DFT results

DFT (r2SCAN) predicts that Sc3Ir4In (space group R-3m) has a shear modulus of 94 GPa and a Young's modulus of 241 GPa.

DFT (r2SCAN) predicts that Hf₃Ti₇Ga₃Sb₃ (space group P6̄2m) has a volume of 18.4 Å³/atom.

DFT (r2SCAN) gives LuBiO₄ (space group P2/c) a calculated least direct gap of 1.02 eV and a calculated band gap with spin-orbit coupling of 0.94 eV.

derived from HSE06, and from the study of self-trapping (r2SCAN, with the carrier's self-interaction removed), with any spin-orbit correction gives InAl₂N₃ (space group Cmc2₁) a calculated band gap, with any spin-orbit shift, less the depth of the self-trapped hole's level of 2.87 eV.

hybrid DFT (HSE06) predicts that BaMgTe2O7 (space group Ama2) has a calculated least direct gap of 3.93 eV and a calculated band gap with spin-orbit coupling of 3.91 eV.

r2SCAN+rVV10 gives Lu2Te3 (space group Fddd) a shear modulus of 27 GPa and a Young's modulus of 66 GPa.

DFT (r2SCAN) gives LiCa7Sn4Se16 (space group C2/m) a bulk modulus of 35 GPa.

r2SCAN+rVV10 predicts that brannerite-type MgV₂O₆ (space group C2/m) has a bulk modulus of 94 GPa.

r2SCAN+rVV10 gives Y5TeSe4 (space group R-3m) a density of 5.98 g/cm³, an energy above competing phases of 29 meV/atom, a cohesive energy of 5.44 eV/atom and a states at Fermi level of 0.54 per eV per atom.

DFT (r2SCAN) predicts that Y₂PdGa (space group Pmma) (remark: the magnetic order is undecided) has a largest atomic moment of 0.04 μB, a magnetisation of 0.03 T and a size of the spin polarisation at Fermi level of 6 %.

DFT (r2SCAN) gives Ca₃MgTe₄ (space group R3̄m) a density of 4.40 g/cm³, an energy above competing phases of 31 meV/atom and a cohesive energy of 3.81 eV/atom.

r2SCAN+rVV10 gives the (130) Sc₂NiIn₂Sn₄ surface (space group Cmmm) (spin polarisation off) a work function of 4.32 eV.